Computed values

Within HSE06-D3//r2SCAN+rVV10, acetic acid adsorbed on hydroxylated monoclinic HfO2(-111), with 2.3 terminal OH and 2.3 bridging OH per nm² (molecular adsorption, coverage 0.76 nm⁻²) (remark: not checked against measurements; at best metastable, as a reacted form is lower in r2SCAN+rVV10) is found to have an Ead (negative values indicate attraction to the surface) of -1.63 eV.

An O atom (neighbours In at 2.12 Å (which has 5 O), In at 2.19 Å (5 O), In at 2.38 Å (5 O)) in InGaZnO4 in a low-density amorphous state at 4.75 g/cm³ (quenched, defect-free, sample ID 3, 1 eV broadening applied, energy calibrant: measured ZnO peak) was studied in r2SCAN with half a core hole (remark: not checked against measurements; a learned potential made the glass), where its absolute height of the 1st of 2 peaks in the oxygen K-edge absorption spectrum equals 1.23 Mb and its O K-edge absorption cross section at the 2nd of 2 peaks equals 0.79 Mb.

the gas-phase ligand exchange HfF4 + AlI3 → HfF3I + AlFI2 was studied in r2SCAN-D4//ωB97X-D3(BJ) (remark: not checked against measurements), where its heat of reaction ΔH at 298 K equals 3.5 kJ/mol.

a single Ru adatom at a square-microfacet (A-type) step on Ru(0001) with In occupying every third site along its edge was studied in transition-state theory on PBEsol (remark: the same calculation in r2SCAN+rVV10 missed its lab check on barriers; the adatom is metastable, as it's lower once it enters or rearranges the surface; the added element's arrangement is assumed), where its step-edge diffusion hop rate per path along the lower side of the step at 25 °C equals 6.6e-16 s⁻¹, its step-edge diffusion hop rate per path along the lower side of the step at 100 °C equals 2.9e-10 s⁻¹, its step-edge diffusion hop rate per path along the lower side of the step at 250 °C equals 0.00078 s⁻¹ and its step-edge diffusion hop rate per path along the lower side of the step at 400 °C equals 2.9 s⁻¹.

Within ωB97M-V//ωB97X-D3(BJ), the gas-phase dissociation BCl2(NHtBu)⁺ → BCl(NHtBu)⁺ + Cl (remark: not checked against measurements) is found to have an energy change on dissociation at 0 K of 1.99 eV.

Within ωB97M-V/SMD//B3LYP-D4 with 12 explicit outer waters, the reaction [TeO(OH)5]⁻ + H2O2 ⇌ [TeO(HO2)(OH)4]⁻ + H2O in aqueous solution (ligand, in any protonation state: peroxide) (remark: not checked against measurements, and ωB97M-V/SMD's mean absolute error on binding constants is 1.8 log units) is found to have a log10(Keq) at T = 25 °C of -1.5 and a standard Gibbs free energy of reaction at 25 °C of 8.3 kJ/mol.

Within ωB97M-V//ωB97X-D3(BJ), electron-impact fragmentation of free [AlBr3]2 into the AlBr3⁺ cation and the AlBr3⁻ anion (remark: not checked against measurements) is found to have a thermochemical threshold at 0 K of 10.22 eV.

Within r2SCAN+rVV10, the reaction [C2H3O2]* + AlMe3 → Me* + [C2H3O2]AlMe2 (AlMe3 = trimethylaluminium) at a full inhibitor layer of acetic acid (bound by AcOH + OH* → C2H3O2* + H2O; 3.4 per nm²), less one molecule per cell, on a-SiO2 with an OH site density of 4.1 sites/nm² (1.45 nm² of surface per supercell) (remark: not checked against measurements; from a constrained structure, not a true saddle; one patch of a glass that a learned potential made; the slab has a lower form) is found to have an apparent barrier (transition state vs. separated reactants) of -0.02 eV and an activation barrier relative to the adsorbed state of 1.12 eV.

The reaction N-[C4H8O]* + Hf(MeCp)2Me(OMe) → N-Hf(MeCp)2(OMe)* + [C4H8O]Me* (Hf(MeCp)2Me(OMe) = methoxo(methyl)bis(methylcyclopentadienyl)hafnium) at a full inhibitor layer of butanal (bound by butanal → C4H8O*; 0.9 per nm²) on a-Si3N4 with 4.3 NH2/nm² and 4.3 NH/nm² (1.16 nm² of surface per supercell) was studied in r2SCAN+rVV10 (remark: not checked against measurements; a structure isn't fully relaxed; from a constrained structure, not a true saddle; its edge-sharing tetrahedra may be unusually reactive; one patch of a glass that a learned potential made; the slab has a lower form), where its apparent barrier (transition state vs. separated reactants) equals 3.41 eV and its activation barrier relative to the adsorbed state equals 4.49 eV.

Within r2SCAN+rVV10 on rescaled r2SCAN geometries, one Cl atom captured by the Ru monovacancy in ruthenium aluminide (Pm-3m) (remark: not checked against measurements) is found to have a log₁₀ cv for 50% Cl trapping at 100 °C (cv in vacancies per host atom) of -51.3, a log₁₀ cv for 50% Cl trapping at 400 °C (cv in vacancies per host atom) of -29.3 and a log₁₀ cv for 50% Cl trapping at 800 °C (cv in vacancies per host atom) of -19.1.

Within DFT (PBEsol), an α-PbO2-type (TiO2)_12 cell with 1 × Mg_Ti and 1 × V_O (stress-free, lowest-energy arrangement identified) (remark: the same calculation in r2SCAN+rVV10 missed its lab check; these methods wrongly put other TiO2 phases below rutile; the α-PbO2-type cell's phonons weren't tested) is found to have an energy difference ΔE relative to the rutile structure of -4.5 meV per formula unit.

The etch step F2(g) → F (on a further Si) + F (on the site's own Si), with the surface's Si-Si (the named bond) and Si-Si parted (the first reaction of F2 near the Si-Si back bond of (*Si)2SiF2; once the site has reacted with 1 HF) on Si(111), with one H on each top Si atom (1.15 nm² cell) was studied in r2SCAN+rVV10, where its change in zero-point energy on adsorption, before reaction equals 0 eV and its reaction ZPE change, ΔZPE_rxn (product minus separated reactants) equals 0.07 eV.

gaseous P(NH2)3 (name: triaminophosphine) was studied in ωB97X-D3(BJ), where its shortest distance from the central phosphorus atom to a ligand nitrogen atom equals 1.695 angstrom, its center-to-ligand d_max(P–N) equals 1.728 angstrom, its smallest angle subtended at phosphorus by two bonded nitrogen atoms equals 94 deg and its ∠(N–P–N)_max equals 111 deg.

Within r2SCAN meta-GGA, the antiphase domain boundary on (110) in gallium(III) phosphide (F-43m) (slid off the ideal structure parallel to the fault plane, biaxially compressed by 2% in that plane) (remark: not checked against measurements) is found to have a fault energy per unit area of 608 mJ/m².

Within r2SCAN meta-GGA, C on Ge's site next to interstitial H in diamond-cubic Ge (Fd-3m) (net spin 1 μB at charge 0 and 0 μB at charge -1, in a metastable form at charge 0) (remark: it has rearranged away from the named sites; one charge would lose its carrier to a band; depends on the cell's size; such values missed their lab check) is found to have a ħω_eff, charge state q = 0, along the 0/-1 configuration coordinate of 11 meV, a relaxation energy in charge state -1, from the equilibrium geometry of charge state 0 of 0.24 eV, a S (q = -1, from the q = 0 geometry) of 16, a ħω_eff, charge state q = -1, along the 0/-1 configuration coordinate of 15 meV and an emission bandwidth at 0 K for electron capture by a center of charge 0 of 0.15 eV.

Be-doped rocksalt Al0.67Sc0.33N with 12.5% cation substitution and charge-compensating vacancies on 4.17% of the nitrogen sites (fully relaxed Al26Sc16Be6N46 supercell, one special quasi-random structure) was studied in r2SCAN meta-GGA (remark: not checked against measurements), where its cell parameter a equals 4.235 angstrom.

Within LAK on r2SCAN geometries, an O atom (bonded to 2 In and 2 Zn; 3.37 Å from the defect) at an O vacancy holding two H (charge +2; as one H on metal and a hydroxyl; the missing O was bonded to 2 In and 2 Zn; nearest metals Zn at 2.0 Å, In at 2.1 Å, In at 2.6 Å, Zn at 3.0 Å and Zn at 3.0 Å) in amorphous InZnO_x (In/Zn = 1/2) (remark: such values missed their lab check; a learned potential made the glass) is found to have a nuclear quadrupole coupling constant C_Q of ¹⁷O of 2.23 MHz.

Heusler ScPd2Sn (Fm-3m) (r2SCAN structure) was studied in LAK + Boltzmann transport with a constant mean free path (remark: the same calculation in r2SCAN missed its lab check), where its ordinary RH (295 K, B → 0) equals 3.78 ×10⁻¹⁰ m³/C.

Within DD-PBE0 on HSE06 geometries, the (P_Si + O_i) complex in 4H-silicon carbide (P6_3mc) (4H polytype, charge 0, spin 1/2, on the hexagonal site of Si, about Cs symmetry, nucleus: Si with 4 C at 1.84 to 1.88 Å, 2.75 Å from the atom with the most spin) (remark: this charge is never the stable one) is found to have a N↑ − N↓ in the atom's Voronoi cell of 0.026 electrons.

ferroelectric t-PbTiO3(001) (P4mm) between (001)-oriented palladium plates with no voltage across them (17 cation planes thick, ending in TiO2, fcc Pd strained to fit the film, abrupt single-domain model, planes counted from the interface that the polarization points away from) was studied in r2SCAN+rVV10 (remark: not checked against measurements), where its out-of-plane polar cation–anion displacement in cation layer 1 equals 0.27 angstrom, its out-of-plane polar cation–anion displacement in cation layer 2 equals 0.32 angstrom, its out-of-plane polar cation–anion displacement in cation layer 3 equals 0.28 angstrom, its out-of-plane polar cation–anion displacement in cation layer 4 equals 0.35 angstrom, its out-of-plane polar cation–anion displacement in cation layer 5 equals 0.27 angstrom and its out-of-plane polar cation–anion displacement in cation layer 6 equals 0.35 angstrom.

cyclo[CH2CH2CHCHCH2CHCHCH] adsorbed on Al-terminated θ-CuAl2(001) was studied in optB88-vdW//rev-vdW-DF2 (remark: the same calculation in rev-vdW-DF2 missed its lab check), where its formation energy relative to CH4(g) and H2(g) equals 6.99 eV.

Within B2GP-PLYP-D3(BJ)//ωB97X-D3(BJ), gaseous Ti(C5Me5)(OMe) (name: methoxo(pentamethylcyclopentadienyl)titanium) (remark: the singlet is spin-contaminated, so the true gap is probably about twice this) is found to have a singlet energy relative to the triplet (without ZPE) of 0.36 eV.

an isolated pair of neutral Ni and Hg atoms (lowest electronic state found, head-on collision, by centre-of-mass energy) was studied in scalar-relativistic LDA (remark: not checked against measurements), where its apsis of the collision at 1 eV equals 1.948 angstrom, its apsis of the collision at 3 eV equals 1.793 angstrom, its apsis of the collision at 10 eV equals 1.601 angstrom, its apsis of the collision at 30 eV equals 1.384 angstrom, its apsis of the collision at 100 eV equals 1.124 angstrom and its apsis of the collision at 300 eV equals 0.886 angstrom.

SiHCl2 adsorbed on the Mo (321) facet was studied in rev-vdW-DF2 (remark: this method missed its lab check), where its energy of formation from HCl(g), SiH4(g) and H2(g) equals -4.46 eV.